Simulation summary

crystal & system & functional & result \\
\hline
first intermediate in the aqueous cleavage of the Si-O bond of Si(OSi(OH)3)2F-OSi(OH)3 (a cluster model of SiO2) by HF & 3 further explicit waters, etchant at 1 mol/L, associative path; at this point: adduct & ωB97M-V/SMD//B3LYP-D4 & Si-O Wiberg bond order (bond to the leaving group) 0.65; q_IAO(central Si) 1.97 e; intrinsic atomic orbital (IAO) charge of the departing oxygen -1.02 e \\
the second transition state in the aqueous cleavage of the Si-O bond of Si(OH)3-OSiH3 (a cluster model of SiO2) by water & 6 further explicit waters, in pure water, associative path; at this point: H transfer & ωB97M-V/SMD//B3LYP-D4 & Si-O Wiberg bond order (bond to the leaving group) 0.42; q_IAO(central Si) 1.86 e; intrinsic atomic orbital (IAO) charge of the departing oxygen -0.91 e \\
transition state 2 for aqueous-phase rupture of the Si–O bond by HF plus H3O⁺ in a Si(OSiH3)2(OH)-OH cluster representing SiO2 & 3 further explicit waters, etchant at 1 mol/L, its parts already together, associative path; at this point: H transfer & ωB97M-V/SMD//B3LYP-D4 & Si-O Wiberg bond order (bond to the leaving group) 0.73; q_IAO(central Si) 1.92 e; intrinsic atomic orbital (IAO) charge of the departing oxygen -0.91 e \\
second transition state in the aqueous cleavage of the Si-O bond of Si(OSiH3)2F-OSiH3 (a cluster model of SiO2) by water (helped by NH4⁺) & 3 further explicit waters, etchant at 1 mol/L, associative path; at this point: H transfer & ωB97M-V/SMD//B3LYP-D4 & Si-O Wiberg bond order (bond to the leaving group) 0.69; q_IAO(central Si) 1.90 e; intrinsic atomic orbital (IAO) charge of the departing oxygen -1.02 e \\
first transition state in the aqueous cleavage of the Si-O bond of Si(OSi(OH)3)2F-OSi(OH)3 (a cluster model of SiO2) by acid hydrolysis with H3O⁺ & 3 further explicit waters, etchant at 1 mol/L, associative path; at this point: Si-O forms & ωB97M-V/SMD//B3LYP-D4 & Si-O Wiberg bond order (bond to the leaving group) 0.64; q_IAO(central Si) 1.98 e; intrinsic atomic orbital (IAO) charge of the departing oxygen -1.02 e; Wiberg index for the partially formed Si-O bond 0.23 \\
second intermediate in the aqueous cleavage of the Si-O bond of Si(NH2)2(OH)-OSiH3 (a cluster model of silicon oxynitride) by acid hydrolysis with H3O⁺ & 3 further explicit waters, etchant at 1 mol/L, associative path; at this point: adduct & ωB97M-V/SMD//B3LYP-D4 & Si-O Wiberg bond order (bond to the leaving group) 0.67; q_IAO(central Si) 1.82 e; intrinsic atomic orbital (IAO) charge of the departing oxygen -1.02 e \\
second transition state in the aqueous cleavage of the Si-O bond of Si(OSiH3)2(OH)-OSiH3 (a cluster model of SiO2) by water (helped by F⁻) & 3 further explicit waters, etchant at 1 mol/L, associative path; at this point: 2 H transfers & ωB97M-V/SMD//B3LYP-D4 & Si-O Wiberg bond order (bond to the leaving group) 0.65; q_IAO(central Si) 1.86 e; intrinsic atomic orbital (IAO) charge of the departing oxygen -1.01 e \\
second intermediate in the aqueous cleavage of the Si-O bond of Si(OH)3-OSi(OH)F2 (a cluster model of SiO2) by acid hydrolysis with H3O⁺ & 3 further explicit waters, etchant at 1 mol/L, associative path; at this point: adduct & ωB97M-V/SMD//B3LYP-D4 & Si-O Wiberg bond order (bond to the leaving group) 0.33; q_IAO(central Si) 1.91 e; intrinsic atomic orbital (IAO) charge of the departing oxygen -0.87 e \\
first transition state in the aqueous cleavage of the Si-O bond of Si(OSiH3)2(NH2)-OSiH3 (a cluster model of silicon oxynitride) by H3PO4 & 3 further explicit waters, etchant at 1 mol/L, associative path; at this point: Si-O forms and H transfer & ωB97M-V/SMD//B3LYP-D4 & Si-O Wiberg bond order (bond to the leaving group) 0.75; q_IAO(central Si) 1.90 e; intrinsic atomic orbital (IAO) charge of the departing oxygen -1.00 e; Wiberg index for the partially formed Si-O bond 0.23 \\
second transition state in the aqueous cleavage of the Si-O bond of Si(OH)2F-OSi(OH)3 (a cluster model of SiO2) by water (helped by H2PO4⁻) & 3 further explicit waters, etchant at 1 mol/L, associative path; at this point: 2 H transfers & ωB97M-V/SMD//B3LYP-D4 & Si-O Wiberg bond order (bond to the leaving group) 0.65; q_IAO(central Si) 1.91 e; intrinsic atomic orbital (IAO) charge of the departing oxygen -1.03 e \\
second transition state in the aqueous cleavage of the Si-O bond of Si(OH)F2-OSiH3 (a cluster model of SiO2) by acid hydrolysis with H3O⁺ & 3 further explicit waters, etchant at 1 mol/L, associative path; at this point: H transfer & ωB97M-V/SMD//B3LYP-D4 & Si-O Wiberg bond order (bond to the leaving group) 0.48; q_IAO(central Si) 2.00 e; intrinsic atomic orbital (IAO) charge of the departing oxygen -0.91 e \\
second intermediate in the aqueous cleavage of the Si-O bond of Si(OH)2-O in the ring Si(OH)2O(Si(OH)2O)3 (a cluster model of SiO2) by HF2⁻ & 3 further explicit waters, etchant at 1 mol/L, associative path; at this point: adduct & ωB97M-V/SMD//B3LYP-D4 & Si-O Wiberg bond order (bond to the leaving group) 0.49; q_IAO(central Si) 1.91 e; intrinsic atomic orbital (IAO) charge of the departing oxygen -0.99 e; Si-F Wiberg bond order (new bond) 0.45 \\
third intermediate in the aqueous cleavage of the Si-O bond of Si(CH2SiH3)(OH)2-OSiH3 (a cluster model of a low-k film or a silane's monolayer) by HF with H3O⁺ & 3 further explicit waters, etchant at 1 mol/L, its parts already together, associative path; at this point: adduct & ωB97M-V/SMD//B3LYP-D4 & Si-O Wiberg bond order (bond to the leaving group) 0.36; q_IAO(central Si) 1.85 e; intrinsic atomic orbital (IAO) charge of the departing oxygen -0.85 e; Si-F Wiberg bond order (new bond) 0.53 \\
TS1 for aqueous H3PO4-assisted Si–O hydrolysis of the SiO2 model cluster Si(OH)3-OSi(OH)F2 & 3 further explicit waters, etchant at 1 mol/L, associative path; at this point: Si-O forms & ωB97M-V/SMD//B3LYP-D4 & Si-O Wiberg bond order (bond to the leaving group) 0.60; q_IAO(central Si) 1.91 e; intrinsic atomic orbital (IAO) charge of the departing oxygen -1.03 e; Wiberg index for the partially formed Si-O bond 0.24 \\
second transition state in the aqueous cleavage of the Si-O bond of Si(OSiH3)2(SiH3)-OSiH3 (a cluster model of silicon's native oxide) by acid hydrolysis with H3O⁺ & 3 further explicit waters, etchant at 1 mol/L, associative path; at this point: Si-O breaks and H transfer & ωB97M-V/SMD//B3LYP-D4 & Si-O Wiberg bond order (bond to the leaving group) 0.23; q_IAO(central Si) 1.47 e; intrinsic atomic orbital (IAO) charge of the departing oxygen -0.86 e \\
the first transition state in the aqueous cleavage of the Si-O bond of Si(CH(CH3)2)(OH)2-OSiH3 (a cluster model of a low-k film or a silane's monolayer) by water (helped by H3PO4) & 3 further explicit waters, etchant at 1 mol/L, associative path; at this point: Si-O forms and H transfer & ωB97M-V/SMD//B3LYP-D4 & Si-O Wiberg bond order (bond to the leaving group) 0.47; q_IAO(central Si) 1.76 e; intrinsic atomic orbital (IAO) charge of the departing oxygen -0.89 e; Wiberg index for the partially formed Si-O bond 0.30 \\